r2SCAN predicts that Y3Ga2Al7 [Cmmm] has an electrons per atom (filled shells, Y 4d) of 2.3, a band centre from the Fermi level (filled shells, Y 4d) of -2.15 eV, an electrons per atom (filled shells, Ga 4s) of 1.0, a band centre from the Fermi level (filled shells, Ga 4s) of -7.56 eV, an electrons per atom (filled shells, Ga 4p) of 2.4 and a band centre from the Fermi level (filled shells, Ga 4p) of -3.71 eV.